{"formula": "ZnTiAs2S8", "sg": "C2", "xc": "r2SCAN+D3(BJ)", "formation energy [eV/atom]": -0.53}
{"formula": "InAgCs2Br3Cl3", "sg": "Fmm2", "case": "neutral vacant Cl site (Va_Cl) (4-fold site), 30-atom supercell, referenced to the pure elements", "xc": "PBE", "formation energy [eV]": 1.81}
{"formula": "Ni4PdCoSi12", "sg": "Cmmm", "xc": "r2SCAN", "density of states within about 0.4 eV of the Fermi level [states/eV per atom]": 0.201}
{"formula": "Ni2SrAs2", "sg": "I4/mmm", "xc": "PET-OMat-S (machine-learned potential)", "volume [Å³/atom]": 17.9}
{"formula": "Si4CGe3", "sg": "Amm2", "case": "S substituting for C, 1 in 4", "xc": "PBEsol", "substitution energy [eV]": -2.90}
{"formula": "hexagonal diamond Sn (0001)", "sg": "P63/mmc", "case": "H-passivated thin film, t = 7.6 Å", "xc": "PBEsol", "surface energy relative to the bulk and H2 molecules [J/m²]": 0.369}
{"formula": "FePd", "sg": "P63/mmc", "measured": "FePd (CuAuI type, P4/mmm): ordered moment = 2.85 μB (for Fe)", "xc": "LDA", "density of states within about 0.4 eV of the Fermi level [states/eV per atom]": 0.909, "spin polarisation near the Fermi level [%]": -59.67, "largest spin moment on one atom [μB]": 2.861}
{"formula": "GaS", "sg": "R-3m", "case": "nanosheet, 1 ML", "xc": "r2SCAN+rVV10", "electron affinity [eV]": 3.45}
{"formula": "GeBi2Sb2Te7", "sg": "P3m1", "case": "neutral vacant Bi site (Va_Bi) (site 1 of 2), 48-atom supercell", "xc": "rVV10", "largest spin moment on one atom [μB]": 0.097}
{"formula": "ordered In0.4Ga0.2Al0.4P0.4As0.6", "sg": "Pm", "xc": "PBEsol", "mean distance from Ga to its 4 nearest neighbours [Å]": 2.440, "mean distance from In to its 4 nearest neighbours [Å]": 2.565}
{"formula": "ordered CdS0.5Se0.5 (100)", "sg": "Pmn21", "case": "8.3 Å thick film", "xc": "HSE06@PBE", "calculated band gap [eV]": 2.63}
{"formula": "ZrSeTe", "sg": "P3m1", "case": "sheet, 3 layers", "xc": "PBE+D3(BJ)", "remark": "doubtful", "work function [eV]": 4.88}
{"formula": "FeScCl6", "case": "nanosheet", "xc": "r2SCAN", "mean in-plane Young's modulus of the sheet [N/m]": 22.19, "largest spin moment on one atom [μB]": 4.002}
{"formula": "BiSi2NbO8", "sg": "I-4m2", "xc": "PBE", "remark": "doubtful: it includes the strain energy of another functional's geometry", "formation energy [eV/atom]": -2.21}
{"formula": "SnCuNi2 (001)", "sg": "Cmcm", "case": "4.3 Å thick film", "xc": "LDA", "remark": "doubtful: it includes the strain energy of another functional's geometry", "surface energy [J/m2]": 1.56}
{"formula": "ordered MgTe0.5S0.5", "sg": "P-4m2", "case": "neutral vacant Te site (Va_Te), 32-atom supercell", "xc": "LDA", "calculated widest gap near the Fermi level [eV]": 1.237, "calculated gap between filled and empty levels [eV]": 1.237}
{"formula": "HgZn3S4", "sg": "P-4m2", "case": "Cu substituting for Hg, under +1.2% of biaxial strain in the (001) plane (on the ordered crystal's own axes), 1 in 4", "xc": "HSE06", "remark": "doubtful", "net spin moment of the cell [μB]": 1}
{"formula": "rhombohedral MoS2", "xc": "HSE06", "calculated smallest direct gap [eV]": 2.259}
{"formula": "SrEuTi2O6", "sg": "Fm-3m", "xc": "SevenNet-l3i5 (machine-learned potential)", "elastic Debye temperature [K]": 584.8}
{"formula": "SnSSe", "sg": "P-3m1", "case": "Ta-on-Sn substitution (Ta_Sn), 25% Ta-doped, at a (0001) biaxial strain of -0.8% (ordered structure's axes)", "xc": "HSE06", "remark": "doubtful", "net spin moment of the cell [μB]": 0.375, "largest spin moment on one atom [μB]": 0.241}
{"formula": "WTaC2 (010)", "sg": "C2/m", "case": "6.2 Å thick film", "xc": "PBEsol", "surface energy [J/m2]": 3.08}
{"formula": "AlGaInP3 (010)", "sg": "Cm", "case": "5.9 Å thick film", "xc": "HSE06@PBE", "electron affinity [eV]": 4.62}
{"formula": "chalcopyrite AlAgS2", "measured": "band gap = 3.13 eV (chalcopyrite)", "xc": "MS2", "calculated widest gap near the Fermi level [eV]": 2.345, "calculated gap between filled and empty levels [eV]": 2.345}
{"formula": "Mg3STe2", "sg": "P-3m1", "case": "(11-20) surface, 4.0 Å film", "xc": "WC", "ionization energy [eV]": 5.21}